Calculated properties

- Ir2Ni3 in R-3m, (10-11) face, slab thickness = 6.8 Å: r2SCAN mean nearest-neighbor separation 2.462 Å, slab thickness d between the centres of the outermost atoms 6.061 Å, minimum nearest-neighbour distance 2.389 Å